DFT results

With r²SCAN+rVV10, we obtain for Gd-substituted Pbca Hf0.75Zr0.25O2 (antipolar orthorhombic), Gd/(all cations) = 12.5%, compensating O vacancy site fraction = 3.12% (fully relaxed, single Hf21Zr7Gd4O62 SQS) an effective coordination number of Gd of 6.7, a mean bond length of Gd of 2.315 Å, an effective coordination number of Hf of 6.6, a mean bond length of Hf of 2.126 Å, an effective coordination number of Zr of 6.6 and a mean bond length of Zr of 2.146 Å. Calculations on an O atom (bonded to 3 Al at 1.74 to 1.92 Å; 2.2 Å from the defect's centre; 5.0 Å into the amorphous Al2O3 from the interface at the Si face (0001) of 4H-SiC) at an O vacancy (charge +2; 5.3 Å into the amorphous Al2O3 from the interface at the C face (000-1) of 4H-SiC) in a stack of Al2O3/4H-SiC(0001) interface with PBEsol ΔSCF on HSE06 geometries (remark: atoms' shifts narrowly missed their lab check; one small model of the interface; includes a wider rearrangement of the stack) yield a final-state (screening) part of the O 1s shift (relative to the same atom without the defect) of -0.05 eV. With HSE06, we obtain for the Sn_Se defect in rhombohedral Bi2Se3 (space group R-3m) (substitutional on Wyckoff letter c (multiplicity 6), bismuth coordination number 3, mean neighbour distance 2.85 Å) (remark: spin-orbit coupling matters here, and is left out; a charge may not be stable; this method missed its lab check) a transition level above valence band (0/-1) of 0.82 eV, a transition level below conduction band (0/-1) of 0.01 eV, a transition level above valence band (-1/-2) of 0.83 eV and a transition level below conduction band (-1/-2) of 0.00 eV. With rev-vdW-DF2, we obtain for the transition state of nitrogen in-diffusion at the silicon-terminated NbSi2(10-12) surface (N areal density 1.0 nm⁻², path endpoints: lowest-energy sites on the surface and up to 2.15 Å below it) a largest displacement of a host atom of 0.94 Å and a strain energy of the host lattice of 0.98 eV. Calculations on an O atom (bonded to 2 In and 2 Zn; 3.66 Å from the defect) at two interstitial H from a split H2 (charge 0; as one H on metal and a hydroxyl; the metals nearest to either H are In at 1.7 Å, Zn at 2.5 Å, Ga at 2.6 Å, In at 2.6 Å and Ga at 3.0 Å) in amorphous mixed oxide of indium, gallium and zinc in the atomic proportions 2:1:1 with r2SCAN (remark: such values missed their lab check; a learned potential made the glass; the structure isn't a minimum in HSE06) yield a quadrupole coupling C_Q of ¹⁷O of -4.88 MHz and a field-gradient asymmetry η of 0.64. Calculations on joint attack of aqueous H3PO4 and H3O⁺ on cluster-modeled low-k organosilicate (Si(OSiH3)2(CH3)-OSiH3) with Si-O bond rupture (microsolvated by 3 additional H2O, c(preassociated etchant) = 1 mol/L, direct path without an adduct) with LC-ωPBE-D3(BJ)/SMD//B3LYP-D4 (remark: this method missed its lab check) yield a Gibbs energy barrier at 25 °C (largest rise from the reactants or any minimum reached first) of 73.4 kJ/mol and a log10 of the Eyring rate per bond in s⁻¹ (25 °C, 1 mol/L of preassociated etchant) of -0.1. With PBEsol ΔSCF on r²SCAN geometries, we obtain for the Si_Hf–Cu_i pair in monoclinic HfO2 (space group P21/c) (charge +1, atom: O with 1 Si at 1.89 Å, 1 Cu at 2.05 Å and 2 Hf at 2.19 to 2.39 Å, 1.9 Å from the defect) (remark: such values missed their lab check) a core-level O 1s binding-energy shift (relative to the same site in the perfect crystal) of 0.56 eV and a core-level O 1s binding-energy shift (relative to the mean over O's sites in the perfect crystal) of 0.33 eV. Calculations on the elementary step AlClF* + * → AlF* + Cl* on Ni2Al3(10-11) with Al termination with optB88-vdW//rev-vdW-DF2 (remark: the same calculation in rev-vdW-DF2 missed its lab check) yield an activation barrier from the adsorbed reactant of 0.27 eV. Calculations on the Ir_Ta defect in anosovite-type Ta3N5 (8f position, CN = 6 (N), average neighbour distance 2.09 Å) with DD-RSH-CAM yield a distance from the Ir atom to its nearest neighbour, N (charge +6) of 1.75 Å, a displacement of the Ir atom from the lattice site (charge +6) of 0.30 Å, a distance from the Ir atom to its nearest neighbour, N (charge +5) of 1.82 Å, a displacement of the Ir atom from the lattice site (charge +5) of 0.24 Å, a distance from the Ir atom to its nearest neighbour, N (charge +4) of 1.89 Å and a displacement of the Ir atom from the lattice site (charge +4) of 0.17 Å. Calculations on the gas-phase reaction AlMeCl2 + NH3 → AlCl2(NH2) + CH4 with transition-state theory on r²SCAN-D4//PBE0-D3(BJ) (remark: not checked against measurements; the barrier from the reactants' complex may be much higher) yield a log10 of the rate per molecule in s⁻¹ under 100 Pa of the co-reactant (200 °C) of 2.2, a log10 of the rate per molecule in s⁻¹ under 100 Pa of the co-reactant (300 °C) of 2.2 and a log10 of the rate per molecule in s⁻¹ under 100 Pa of the co-reactant (400 °C) of 2.2. With HSE06, we obtain for the Ca_Al–Si_Al pair in alpha-Al2O3 (charge -1, spin 1/2, about C1 symmetry, nucleus: Ca with 6 O at 2.06 to 2.29 Å, part of the defect, 3.1 Å from the atom with the most spin) (remark: this charge is never the stable one) a quadrupole coupling eQVzz/h of ⁴³Ca of -4.27 MHz, a field-gradient asymmetry η of 0.34 and a net spin on the atom (in its Voronoi cell) of 0.000 electrons. Calculations on the B_Be defect in wurtzite BeO (M_tot = 0 μ_B at q = +1, M_tot = 1 μ_B at q = 0) with r2SCAN (remark: one charge is never the lowest (negative U); such energies were too low in their lab check) yield a vertical photoionization energy (electron release from charge 0) of 5.17 eV and a vertical emission energy if radiative (hole capture at charge 0) of 3.39 eV. Calculations on an O atom (bonded to 1 P at 1.66 Å and 1 Si at 1.68 Å with an angle of 148°; bonded to the added P; at the interface) at a Si dangling bond (backed by two Si and one O) with P in place of the Si (charge 0; 0.4 Å into the Si from the interface) in a stack of HfO2 on (001)-oriented Si with PBEsol ΔSCF on HSE06 geometries (remark: atoms' shifts narrowly missed their lab check; one small model of the interface) yield a core-level O 1s binding-energy shift (relative to the same atom without the defect) of 0.13 eV, an initial-state part of the O 1s shift (relative to the same atom without the defect) of 0.35 eV and a final-state (screening) part of the O 1s shift (relative to the same atom without the defect) of -0.22 eV. Calculations on SiMe3Cl adsorbed on diamond(111), with one H on each top C atom (molecularly adsorbed at 1.14 per nm²) with r²SCAN+rVV10 yield a net Bader charge on the adsorbate of -0.02 e and a vacuum level shift on adsorption of -0.37 eV. Calculations on an In atom (in C2H6In; bonded to 2 C, and to 3 W of the surface) of the adsorbed product of the step InMe3 → InMe2* + Me* on W(110), with half a layer of O in threefold hollows (2×1) (coverage 0.88 per nm²) with PBEsol ΔSCF on r²SCAN+rVV10 geometries (remark: not checked against measurements; the product may have lower forms) yield a core-level In 3d5/2 binding-energy shift (relative to In bonded to 3 C in gaseous InMe3, after adding the adsorbate-free surface's work function) of -1.34 eV. Calculations on F at an S vacancy near the interface of hexagonal BN with monolayer MoS2 (defect depth 1.5 Å from interface 1, host monolayer MoS2) with TASK (remark: one site in one model; shallow levels aren't counted; includes a wider rearrangement of the stack) yield a stable charge with the Fermi level at the VBM of monolayer MoS2 of 1 e and a stable charge with the Fermi level at the CBM of monolayer MoS2 of 0.00 e.